DFT results

Task: estimate the PET-OMat-S (machine-learned potential) result for SrGaAlS4 (P4/nbm).
Answer: formation enthalpy -1.31 eV atom⁻¹

Q: What does HSE06 give for Cu<sub>4</sub>In<sub>3</sub>Sn<sub>3</sub>Sb<sub>2</sub> (R3m)?
A: The DOS within ~0.4 eV of E<sub>F</sub> is 0.331 states/eV per atom.

Q: What does HSE06 give for Sc2Ni9Ga (P4/mmm) (remark: doubtful: it includes the strain energy of another functional's geometry)?
A: The formation enthalpy is -0.38 eV atom⁻¹.

Q: What does r2SCAN give for Ba4RhAu (C2/m)?
A: The D<sub>calc</sub> is 5.042 g/cm³, the average nearest-neighbor distance is 3.084 angstrom, the cell length a is 16.95 angstrom, the unit cell dimension b is 4.590 angstrom, the c-axis lattice parameter is 8.067 angstrom and the conventional-cell β is 116.9 degrees.

Task: estimate the PBEsol result for Co<sub>2</sub>TaSi<sub>2</sub> (I4/mmm) (+2.4% biaxial strain in the (100) plane, other dimensions held).
Answer: DOS within ~0.2 eV of E<sub>F</sub> 0.510 states/eV per atom, energy relative to the unstrained structure 22.18 meV/atom and average in-plane stress (σ<sub>xx</sub> + σ<sub>yy</sub>)/2 (tensile > 0) 11.41 GPa

Q: What does LDA give for Rh<sub>4</sub>CoAl<sub>5</sub> (P4/mmm)?
A: The DOS within ~0.2 eV of E<sub>F</sub> is 0.284 states/eV per atom and the maximum spin magnetic moment on a single atom is 0.053 μB.

Q: What does SevenNet-0 (machine-learned potential) give for Ba<sub>2</sub>SrCaP<sub>2</sub>O (Cmcm)?
A: The Hill shear modulus is 22.30 GPa, the polycrystalline Young's modulus (Hill) is 57.94 GPa, the highest zone-center phonon frequency of the computed cell is 382.9 cm-1, the E − E(Immm ordering) is -9.684 meV/atom, the VRH Poisson's ratio is 0.299 and the isotropic aggregate V<sub>P</sub> is 4.320 km/s.

Task: estimate the AK13 result for nickel titanium trioxide (NiTiO<sub>3</sub>) (Pnma).
Answer: maximum spin magnetic moment on a single atom 1.656 μB
As measured, NiTiO3 (ilmenite, R-3) has an ordered moment of 2.25 μB (for Ni).

Q: What does HSE06 give for MnCoPt<sub>6</sub> (P4mm) (remark: doubtful: it includes the strain energy of another functional's geometry)?
A: The formation enthalpy is -0.47 eV atom⁻¹.

Task: estimate the evGW0@r2SCAN result for MgHg<sub>2</sub>Zn<sub>3</sub>Se<sub>6</sub> (Pmm2) (at 2 GPa).
Answer: theoretical band gap 1.54 eV

Task: estimate the r2SCAN result for TiNbSn<sub>2</sub>As<sub>2</sub> (P4mm) (+4.5% biaxial strain in the (001) plane).
Answer: V/N 21.3 Å³/atom

Q: What does HSE06 give for EuPt (P63/mmc)?
A: The minimum optical phonon frequency ω<sub>min</sub> at the Γ point (imaginary modes negative) is 71.59 cm-1.